First-principles data

V_O near the interface of amorphous Al₂O₃ deposited on monolayer WSe₂, 1.7 Å into the amorphous Al2O3 from interface 1, total charge +2, reaction: H in the O vacancy + H on a nearby anion → the vacancy + H2 by HSE06+D3(BJ) + transition-state theory with a kT/h prefactor (remark: one path at one site in one model; the vacancy has moved by the end; may include a change elsewhere in the stack; a higher saddle may be missing; more than one step, with one saddle converged; not checked against measurements) → log10(k_reverse [s⁻¹]) at 125 °C, incl. ZPE -15.0, log10(k_reverse [s⁻¹]) at 400 °C, incl. ZPE -3.3
oxygen vacancy near the a-La₂O₃/a-SiO₂ interface, 1.2 Å into the amorphous SiO2 from interface 1, total charge 0, reaction: Si-Si + H2O → Si-OH + H-Si by r²SCAN + transition-state theory with a kT/h prefactor (remark: one path at one site in one model; a route with other bond changes is lower; not checked against measurements) → log10(k_reverse [s⁻¹]) at 125 °C, incl. ZPE -25.5, log10(k_reverse [s⁻¹]) at 400 °C, incl. ZPE -9.6
SiO2 on Si0.5Ge0.5(001) strained to Si, Si dangling bond (backed by two Si and one Ge, a centre of the Pb family) near the interface, 0.9 Å into the Si0.5Ge0.5 from interface 1, total charge 0, reaction: Si• + NH3 → Si-NH2 + H by LC-ωPBE + transition-state theory with a kT/h prefactor (remark: one path at one site in one model; the bonds that change differ from those named; the released atom ends up bonded, not free; may include a change elsewhere in the stack; the products have a lower arrangement; not checked against measurements) → log10(k_reverse [s⁻¹]) at 125 °C, incl. ZPE 3.2, log10(k_reverse [s⁻¹]) at 400 °C, incl. ZPE 7.4